Simulation summary

| compound | symmetry | theory | volume [Å³ per atom] |
|---|---|---|---|
| MoSe₂ | P6̄m2, #187 | r²SCAN+rVV10 | 22.6 |